Calculated properties

With HSE06, we obtain for an interstitial H atom neighboring a vanadium-on-Si substitution in 4H-carborundum (4H polytype, charge -1, spin 1/2, on the hexagonal site of Si, about Cs symmetry, nucleus: Si with 4 C at 1.87 to 1.92 Å and 1 H at 1.92 Å, 2.98 Å from the atom with the most spin, mean of 2 alike) (remark: a mean over unlike nuclei or directions; the isotropic part lacks core polarization) an isotropic ²⁹Si hyperfine coupling a of -25.8 MHz and an axial ²⁹Si hyperfine coupling b (A∥ = a + 2b) of -1.45 MHz.